First-principles data

Q: What does r²SCAN + spin-orbit coupling + Boltzmann transport with a constant mean free path give for LuNiGe (Pnma, orthorhombic) (after r2SCAN structural relaxation, unit cell with b < a < c) (remark: not checked against measurements)?
A: The [ρ(B) − ρ(0)]/ρ(0) (orbital, B ⊥ J, mean of three axes, Bλ = 100 T nm) is 2.9 %, the [ρ(B) − ρ(0)]/ρ(0) (orbital, B ⊥ J, mean of three axes, Bλ = 1000 T nm) is 60 %, the longitudinal orbital MR (three-axis average, field × mean free path = 100 T nm) is 1.2 % and the longitudinal orbital MR (three-axis average, field × mean free path = 1000 T nm) is 19 %.

Task: estimate the r²SCAN + Boltzmann transport with a constant mean free path result for LaOs4As12 (Im-3) (r2SCAN structure) (remark: not checked against measurements).
Answer: [ρ(B) − ρ(0)]/ρ(0) (orbital, B ⊥ J, mean of three axes, Bλ = 100 T nm) 1.8 %, [ρ(B) − ρ(0)]/ρ(0) (orbital, B ⊥ J, mean of three axes, Bλ = 1000 T nm) 35 %, longitudinal orbital MR (three-axis average, field × mean free path = 100 T nm) 0.76 % and longitudinal orbital MR (three-axis average, field × mean free path = 1000 T nm) 10 %

Q: What does HSE06 + Boltzmann transport with a constant mean free path give for Ca$_{2}$Pt$_{2}$In (C2/c, monoclinic) (relaxed using the r2SCAN functional, b the shortest axis and a the longest) (remark: not checked against measurements)?
A: The [ρ(B) − ρ(0)]/ρ(0) (orbital, B ⊥ J, mean of three axes, Bλ = 100 T nm) is 3.1 %, the [ρ(B) − ρ(0)]/ρ(0) (orbital, B ⊥ J, mean of three axes, Bλ = 1000 T nm) is 60 %, the longitudinal orbital MR (three-axis average, field × mean free path = 100 T nm) is 1.5 % and the longitudinal orbital MR (three-axis average, field × mean free path = 1000 T nm) is 29 %.

Task: estimate the r²SCAN + spin-orbit coupling + Boltzmann transport with a constant mean free path result for Mg$_{3}$Co$_{2}$Ga$_{7}$ (C2/c, monoclinic) (structure optimized with r2SCAN, axes chosen so that b > c > a) (remark: not checked against measurements).
Answer: [ρ(B) − ρ(0)]/ρ(0) (orbital, B ⊥ J, mean of three axes, Bλ = 100 T nm) 5.0 %, [ρ(B) − ρ(0)]/ρ(0) (orbital, B ⊥ J, mean of three axes, Bλ = 1000 T nm) 100 %, longitudinal orbital MR (three-axis average, field × mean free path = 100 T nm) 2.6 % and longitudinal orbital MR (three-axis average, field × mean free path = 1000 T nm) 42 %

Task: estimate the LAK + Boltzmann transport with a constant mean free path result for Pd$_{5}$GaAs (P4/mmm, tetragonal) (r2SCAN-relaxed structure) (remark: not checked against measurements).
Answer: [ρ(B) − ρ(0)]/ρ(0) (orbital, B ⊥ J, mean of three axes, Bλ = 100 T nm) 1.8 %, [ρ(B) − ρ(0)]/ρ(0) (orbital, B ⊥ J, mean of three axes, Bλ = 1000 T nm) 48 %, longitudinal orbital MR (three-axis average, field × mean free path = 100 T nm) 0.45 % and longitudinal orbital MR (three-axis average, field × mean free path = 1000 T nm) 9.3 %

Q: What does r²SCAN + Boltzmann transport with a constant mean free path give for Li$_{2}$RhGa (F$\bar{4}$3m, cubic) (r2SCAN-relaxed structure) (remark: not checked against measurements)?
A: The [ρ(B) − ρ(0)]/ρ(0) (orbital, B ⊥ J, mean of three axes, Bλ = 100 T nm) is 0.59 %, the [ρ(B) − ρ(0)]/ρ(0) (orbital, B ⊥ J, mean of three axes, Bλ = 1000 T nm) is 20 %, the longitudinal orbital MR (three-axis average, field × mean free path = 100 T nm) is 0.22 % and the longitudinal orbital MR (three-axis average, field × mean free path = 1000 T nm) is 5.4 %.

Task: estimate the r²SCAN + spin-orbit coupling + Boltzmann transport with a constant mean free path result for Zr$_{3}$Cu$_{4}$Si$_{4}$ (Immm, orthorhombic) (r²SCAN geometry, a < b < c setting) (remark: not checked against measurements).
Answer: [ρ(B) − ρ(0)]/ρ(0) (orbital, B ⊥ J, mean of three axes, Bλ = 100 T nm) 1.5 %, [ρ(B) − ρ(0)]/ρ(0) (orbital, B ⊥ J, mean of three axes, Bλ = 1000 T nm) 45 %, longitudinal orbital MR (three-axis average, field × mean free path = 100 T nm) 0.77 % and longitudinal orbital MR (three-axis average, field × mean free path = 1000 T nm) 17 %

Task: estimate the r²SCAN + spin-orbit coupling + Boltzmann transport with a constant mean free path result for Ru$_{2}$Si (Pnma, orthorhombic) (after r2SCAN structural relaxation, unit cell with b < a < c) (remark: not checked against measurements).
Answer: [ρ(B) − ρ(0)]/ρ(0) (orbital, B ⊥ J, mean of three axes, Bλ = 100 T nm) 2.7 %, [ρ(B) − ρ(0)]/ρ(0) (orbital, B ⊥ J, mean of three axes, Bλ = 1000 T nm) 53 %, longitudinal orbital MR (three-axis average, field × mean free path = 100 T nm) 0.58 % and longitudinal orbital MR (three-axis average, field × mean free path = 1000 T nm) 12 %

Q: What does HSE06 + Boltzmann transport with a constant mean free path give for PtSn$_{4}$ (Ccce, orthorhombic) (r2SCAN-relaxed structure, c < a < b) (remark: not checked against measurements)?
A: The [ρ(B) − ρ(0)]/ρ(0) (orbital, B ⊥ J, mean of three axes, Bλ = 100 T nm) is 5.5 %, the [ρ(B) − ρ(0)]/ρ(0) (orbital, B ⊥ J, mean of three axes, Bλ = 1000 T nm) is 140 %, the longitudinal orbital MR (three-axis average, field × mean free path = 100 T nm) is 1.7 % and the longitudinal orbital MR (three-axis average, field × mean free path = 1000 T nm) is 21 %.

Task: estimate the PBEsol + Boltzmann transport with a constant mean free path result for Hf3Ni4Ge4 (Immm) (r2SCAN structure, axes a < b < c) (remark: not checked against measurements).
Answer: [ρ(B) − ρ(0)]/ρ(0) (orbital, B ⊥ J, mean of three axes, Bλ = 100 T nm) 2.1 %, [ρ(B) − ρ(0)]/ρ(0) (orbital, B ⊥ J, mean of three axes, Bλ = 1000 T nm) 70 %, longitudinal orbital MR (three-axis average, field × mean free path = 100 T nm) 0.61 % and longitudinal orbital MR (three-axis average, field × mean free path = 1000 T nm) 11 %

Task: estimate the r²SCAN + Boltzmann transport with a constant mean free path result for Zr$_{3}$AlN (Cmcm, orthorhombic) (structure optimized with r2SCAN, axes chosen so that b > c > a) (remark: not checked against measurements).
Answer: [ρ(B) − ρ(0)]/ρ(0) (orbital, B ⊥ J, mean of three axes, Bλ = 100 T nm) 1.8 %, [ρ(B) − ρ(0)]/ρ(0) (orbital, B ⊥ J, mean of three axes, Bλ = 1000 T nm) 52 %, longitudinal orbital MR (three-axis average, field × mean free path = 100 T nm) 0.67 % and longitudinal orbital MR (three-axis average, field × mean free path = 1000 T nm) 15 %

Task: estimate the r²SCAN + spin-orbit coupling + Boltzmann transport with a constant mean free path result for Nb$_{3}$Te (Pm$\bar{3}$n, cubic) (r2SCAN-relaxed structure) (remark: not checked against measurements).
Answer: [ρ(B) − ρ(0)]/ρ(0) (orbital, B ⊥ J, mean of three axes, Bλ = 100 T nm) 1.5 %, [ρ(B) − ρ(0)]/ρ(0) (orbital, B ⊥ J, mean of three axes, Bλ = 1000 T nm) 35 %, longitudinal orbital MR (three-axis average, field × mean free path = 100 T nm) 0.27 % and longitudinal orbital MR (three-axis average, field × mean free path = 1000 T nm) 4.4 %

Q: What does PBEsol + Boltzmann transport with a constant mean free path give for Sr$_{5}$Al$_{9}$ (R$\bar{3}$m, rhombohedral) (r2SCAN-relaxed structure) (remark: not checked against measurements)?
A: The [ρ(B) − ρ(0)]/ρ(0) (orbital, B ⊥ J, mean of three axes, Bλ = 100 T nm) is 3.8 %, the [ρ(B) − ρ(0)]/ρ(0) (orbital, B ⊥ J, mean of three axes, Bλ = 1000 T nm) is 110 %, the longitudinal orbital MR (three-axis average, field × mean free path = 100 T nm) is 2.1 % and the longitudinal orbital MR (three-axis average, field × mean free path = 1000 T nm) is 33 %.

Q: What does HSE06 + Boltzmann transport with a constant mean free path give for La$_{3}$PbC (Pm$\bar{3}$m, cubic) (r2SCAN-relaxed structure) (remark: not checked against measurements)?
A: The [ρ(B) − ρ(0)]/ρ(0) (orbital, B ⊥ J, mean of three axes, Bλ = 100 T nm) is 0.75 %, the [ρ(B) − ρ(0)]/ρ(0) (orbital, B ⊥ J, mean of three axes, Bλ = 1000 T nm) is 17 %, the longitudinal orbital MR (three-axis average, field × mean free path = 100 T nm) is 0.19 % and the longitudinal orbital MR (three-axis average, field × mean free path = 1000 T nm) is 1.9 %.

Q: What does PBEsol + Boltzmann transport with a constant mean free path give for scandium monogermanide (Cmcm, orthorhombic) (r2SCAN-relaxed structure, c < a < b) (remark: not checked against measurements)?
A: The [ρ(B) − ρ(0)]/ρ(0) (orbital, B ⊥ J, mean of three axes, Bλ = 100 T nm) is 0.54 %, the [ρ(B) − ρ(0)]/ρ(0) (orbital, B ⊥ J, mean of three axes, Bλ = 1000 T nm) is 26 %, the longitudinal orbital MR (three-axis average, field × mean free path = 100 T nm) is 0.30 % and the longitudinal orbital MR (three-axis average, field × mean free path = 1000 T nm) is 14 %.

Q: What does PBEsol + Boltzmann transport with a constant mean free path give for Cu$_{2}$HfIn (Fm$\bar{3}$m, cubic) (r2SCAN-relaxed structure) (remark: not checked against measurements)?
A: The [ρ(B) − ρ(0)]/ρ(0) (orbital, B ⊥ J, mean of three axes, Bλ = 100 T nm) is 0.23 %, the [ρ(B) − ρ(0)]/ρ(0) (orbital, B ⊥ J, mean of three axes, Bλ = 1000 T nm) is 11 %, the longitudinal orbital MR (three-axis average, field × mean free path = 100 T nm) is 0.29 % and the longitudinal orbital MR (three-axis average, field × mean free path = 1000 T nm) is 13 %.

Task: estimate the r²SCAN + spin-orbit coupling + Boltzmann transport with a constant mean free path result for Ba$_{5}$Al$_{5}$Pb (P$\bar{6}$m2, hexagonal) (r2SCAN-relaxed structure) (remark: not checked against measurements).
Answer: [ρ(B) − ρ(0)]/ρ(0) (orbital, B ⊥ J, mean of three axes, Bλ = 100 T nm) 1.4 %, [ρ(B) − ρ(0)]/ρ(0) (orbital, B ⊥ J, mean of three axes, Bλ = 1000 T nm) 33 %, longitudinal orbital MR (three-axis average, field × mean free path = 100 T nm) 0.35 % and longitudinal orbital MR (three-axis average, field × mean free path = 1000 T nm) 5.7 %

Task: estimate the PBEsol + Boltzmann transport with a constant mean free path result for gold diantimonide (Pa$\bar{3}$, cubic) (r2SCAN-relaxed structure) (remark: not checked against measurements).
Answer: [ρ(B) − ρ(0)]/ρ(0) (orbital, B ⊥ J, mean of three axes, Bλ = 100 T nm) 2.1 %, [ρ(B) − ρ(0)]/ρ(0) (orbital, B ⊥ J, mean of three axes, Bλ = 1000 T nm) 43 %, longitudinal orbital MR (three-axis average, field × mean free path = 100 T nm) 1.1 % and longitudinal orbital MR (three-axis average, field × mean free path = 1000 T nm) 24 %

Task: estimate the r²SCAN + Boltzmann transport with a constant mean free path result for AuCu3-type LaPd$_{3}$ (r2SCAN-relaxed structure) (remark: not checked against measurements).
Answer: [ρ(B) − ρ(0)]/ρ(0) (orbital, B ⊥ J, mean of three axes, Bλ = 100 T nm) 0.18 %, [ρ(B) − ρ(0)]/ρ(0) (orbital, B ⊥ J, mean of three axes, Bλ = 1000 T nm) 12 %, longitudinal orbital MR (three-axis average, field × mean free path = 100 T nm) 0.23 % and longitudinal orbital MR (three-axis average, field × mean free path = 1000 T nm) 14 %

Task: estimate the r²SCAN + Boltzmann transport with a constant mean free path result for Zr$_{5}$NiSb$_{3}$ (P6$_{3}$/mcm, hexagonal) (r2SCAN-relaxed structure) (remark: not checked against measurements).
Answer: [ρ(B) − ρ(0)]/ρ(0) (orbital, B ⊥ J, mean of three axes, Bλ = 100 T nm) 3.5 %, [ρ(B) − ρ(0)]/ρ(0) (orbital, B ⊥ J, mean of three axes, Bλ = 1000 T nm) 89 %, longitudinal orbital MR (three-axis average, field × mean free path = 100 T nm) 1.7 % and longitudinal orbital MR (three-axis average, field × mean free path = 1000 T nm) 23 %

Task: estimate the HSE06 + Boltzmann transport with a constant mean free path result for CaCu$_{2}$P$_{2}$ (I4/mmm, tetragonal) (r2SCAN-relaxed structure) (remark: not checked against measurements).
Answer: [ρ(B) − ρ(0)]/ρ(0) (orbital, B ⊥ J, mean of three axes, Bλ = 100 T nm) 2.2 %, [ρ(B) − ρ(0)]/ρ(0) (orbital, B ⊥ J, mean of three axes, Bλ = 1000 T nm) 73 %, longitudinal orbital MR (three-axis average, field × mean free path = 100 T nm) 0.63 % and longitudinal orbital MR (three-axis average, field × mean free path = 1000 T nm) 6.9 %

Task: estimate the r²SCAN + Boltzmann transport with a constant mean free path result for Li$_{4}$Ba$_{3}$Bi$_{4}$ (Immm, orthorhombic) (r²SCAN geometry, a < b < c setting) (remark: not checked against measurements; without dispersion, so weakly bound layers or chains may lie too far apart).
Answer: [ρ(B) − ρ(0)]/ρ(0) (orbital, B ⊥ J, mean of three axes, Bλ = 100 T nm) 4.8 %, [ρ(B) − ρ(0)]/ρ(0) (orbital, B ⊥ J, mean of three axes, Bλ = 1000 T nm) 150 %, longitudinal orbital MR (three-axis average, field × mean free path = 100 T nm) 1.2 % and longitudinal orbital MR (three-axis average, field × mean free path = 1000 T nm) 10 %

Task: estimate the LAK + Boltzmann transport with a constant mean free path result for vulcanite copper monotelluride (r²SCAN geometry, a < b < c setting) (remark: not checked against measurements; without dispersion, so weakly bound layers or chains may lie too far apart; the lattice has imaginary phonons at 295 K in one or more functionals).
Answer: [ρ(B) − ρ(0)]/ρ(0) (orbital, B ⊥ J, mean of three axes, Bλ = 100 T nm) 1.0 %, [ρ(B) − ρ(0)]/ρ(0) (orbital, B ⊥ J, mean of three axes, Bλ = 1000 T nm) 33 %, longitudinal orbital MR (three-axis average, field × mean free path = 100 T nm) 0.98 % and longitudinal orbital MR (three-axis average, field × mean free path = 1000 T nm) 19 %

Q: What does r²SCAN + spin-orbit coupling + Boltzmann transport with a constant mean free path give for Td-tantalum iridium telluride (r²SCAN geometry, a < b < c setting) (remark: not checked against measurements; without dispersion, so weakly bound layers or chains may lie too far apart; its Fermi surface is small, so slight doping could change this greatly)?
A: The [ρ(B) − ρ(0)]/ρ(0) (orbital, B ⊥ J, mean of three axes, Bλ = 100 T nm) is 8.1 %, the [ρ(B) − ρ(0)]/ρ(0) (orbital, B ⊥ J, mean of three axes, Bλ = 1000 T nm) is 180 %, the longitudinal orbital MR (three-axis average, field × mean free path = 100 T nm) is 2.7 % and the longitudinal orbital MR (three-axis average, field × mean free path = 1000 T nm) is 18 %.

Q: What does PBEsol + Boltzmann transport with a constant mean free path give for α-zirconium (r2SCAN-relaxed structure) (remark: not checked against measurements)?
A: The [ρ(B) − ρ(0)]/ρ(0) (orbital, B ⊥ J, mean of three axes, Bλ = 100 T nm) is 1.0 %, the [ρ(B) − ρ(0)]/ρ(0) (orbital, B ⊥ J, mean of three axes, Bλ = 1000 T nm) is 31 %, the longitudinal orbital MR (three-axis average, field × mean free path = 100 T nm) is 0.41 % and the longitudinal orbital MR (three-axis average, field × mean free path = 1000 T nm) is 9.4 %.

Q: What does HSE06 + Boltzmann transport with a constant mean free path give for zirconium tin carbide MAX phase (r2SCAN-relaxed structure) (remark: not checked against measurements)?
A: The [ρ(B) − ρ(0)]/ρ(0) (orbital, B ⊥ J, mean of three axes, Bλ = 100 T nm) is 0.72 %, the [ρ(B) − ρ(0)]/ρ(0) (orbital, B ⊥ J, mean of three axes, Bλ = 1000 T nm) is 25 %, the longitudinal orbital MR (three-axis average, field × mean free path = 100 T nm) is 0.31 % and the longitudinal orbital MR (three-axis average, field × mean free path = 1000 T nm) is 7.3 %.

Q: What does r²SCAN + Boltzmann transport with a constant mean free path give for TaNiGe (Pnma, orthorhombic) (after r2SCAN structural relaxation, unit cell with b < a < c) (remark: not checked against measurements)?
A: The [ρ(B) − ρ(0)]/ρ(0) (orbital, B ⊥ J, mean of three axes, Bλ = 100 T nm) is 1.5 %, the [ρ(B) − ρ(0)]/ρ(0) (orbital, B ⊥ J, mean of three axes, Bλ = 1000 T nm) is 36 %, the longitudinal orbital MR (three-axis average, field × mean free path = 100 T nm) is 0.86 % and the longitudinal orbital MR (three-axis average, field × mean free path = 1000 T nm) is 19 %.

Task: estimate the r²SCAN + Boltzmann transport with a constant mean free path result for Ca$_{2}$Au$_{2}$Pb (P4/mbm, tetragonal) (r2SCAN-relaxed structure) (remark: not checked against measurements).
Answer: [ρ(B) − ρ(0)]/ρ(0) (orbital, B ⊥ J, mean of three axes, Bλ = 100 T nm) 2.6 %, [ρ(B) − ρ(0)]/ρ(0) (orbital, B ⊥ J, mean of three axes, Bλ = 1000 T nm) 38 %, longitudinal orbital MR (three-axis average, field × mean free path = 100 T nm) 0.76 % and longitudinal orbital MR (three-axis average, field × mean free path = 1000 T nm) 9.0 %

Task: estimate the LAK + Boltzmann transport with a constant mean free path result for potassium graphite (KC$_{8}$) (r²SCAN geometry, a < b < c setting) (remark: not checked against measurements).
Answer: [ρ(B) − ρ(0)]/ρ(0) (orbital, B ⊥ J, mean of three axes, Bλ = 100 T nm) 1.9 %, [ρ(B) − ρ(0)]/ρ(0) (orbital, B ⊥ J, mean of three axes, Bλ = 1000 T nm) 56 %, longitudinal orbital MR (three-axis average, field × mean free path = 100 T nm) 0.90 % and longitudinal orbital MR (three-axis average, field × mean free path = 1000 T nm) 20 %

Q: What does r²SCAN + Boltzmann transport with a constant mean free path give for YRh$_{2}$Si (P6$_{3}$/mmc, hexagonal) (r2SCAN-relaxed structure) (remark: not checked against measurements)?
A: The [ρ(B) − ρ(0)]/ρ(0) (orbital, B ⊥ J, mean of three axes, Bλ = 100 T nm) is 5.9 %, the [ρ(B) − ρ(0)]/ρ(0) (orbital, B ⊥ J, mean of three axes, Bλ = 1000 T nm) is 93 %, the longitudinal orbital MR (three-axis average, field × mean free path = 100 T nm) is 3.0 % and the longitudinal orbital MR (three-axis average, field × mean free path = 1000 T nm) is 29 %.

Q: What does PBEsol + Boltzmann transport with a constant mean free path give for CaPtSn (Pnma) (r2SCAN structure, axes b < a < c) (remark: not checked against measurements)?
A: The [ρ(B) − ρ(0)]/ρ(0) (orbital, B ⊥ J, mean of three axes, Bλ = 100 T nm) is 2.1 %, the [ρ(B) − ρ(0)]/ρ(0) (orbital, B ⊥ J, mean of three axes, Bλ = 1000 T nm) is 42 %, the longitudinal orbital MR (three-axis average, field × mean free path = 100 T nm) is 1.0 % and the longitudinal orbital MR (three-axis average, field × mean free path = 1000 T nm) is 18 %.

Task: estimate the r²SCAN + Boltzmann transport with a constant mean free path result for LuAgSn (P-62m) (r2SCAN structure) (remark: not checked against measurements).
Answer: [ρ(B) − ρ(0)]/ρ(0) (orbital, B ⊥ J, mean of three axes, Bλ = 100 T nm) 1.4 %, [ρ(B) − ρ(0)]/ρ(0) (orbital, B ⊥ J, mean of three axes, Bλ = 1000 T nm) 74 %, longitudinal orbital MR (three-axis average, field × mean free path = 100 T nm) 0.40 % and longitudinal orbital MR (three-axis average, field × mean free path = 1000 T nm) 11 %